{"compound": "Ti2W3C2N3", "space_group": "P3m1", "system": "neutral N vacancy (site 3 of 3), 40-atom cell, from the pure elements", "method": "MACE-MPA-0 (machine-learned potential)", "formation energy [eV]": 2.84}
{"compound": "strontium lanthanum silicide (SrLaSi4)", "space_group": "I-4m2, tetragonal", "system": "(100) face, 4.4 Å thick film", "method": "MS-PBEl", "work function [eV]": 2.84}
{"compound": "Y-Pd-In compound Y2PdIn8", "space_group": "P4/mmm, tetragonal", "system": "substitutional Ga impurity at the In site (site 1 of 3), 1-in-24 replacement", "method": "r2SCAN meta-GGA", "substitution energy [eV]": 0.10}
{"compound": "francium nickel sulfide (Fr2Ni3S4)", "space_group": "Fmmm, orthorhombic", "system": "(110) face, 10.1 Å thick film", "method": "HSE06 hybrid DFT", "net magnetic moment [μB/atom]": 0.11}
{"compound": "AsSZr", "space_group": "Immm, orthorhombic", "method": "HSE06 hybrid DFT", "density of states within about 0.2 eV of the Fermi level [states/eV per atom]": 0.157}
{"compound": "Ru-Co-Cu-Al compound RuCoCu2Al6", "space_group": "P3m1, trigonal", "method": "HSE06 hybrid DFT", "density of states within about 0.4 eV of the Fermi level [states/eV per atom]": 0.306}
{"compound": "silver nickel gallium fluoride (Ag2NiGaF8)", "space_group": "Cmmm, orthorhombic", "system": "(010) face, 11.1 Å thick film", "method": "HSE06 hybrid DFT", "remark": "doubtful", "electron affinity [eV]": 7.64}
{"compound": "ordered Sc0.25In0.5Al0.25N", "space_group": "Amm2, orthorhombic", "system": "substitutional Zr impurity at the Sc site, 1-in-4 replacement", "method": "HSE06 hybrid DFT", "substitution energy [eV]": 1.09}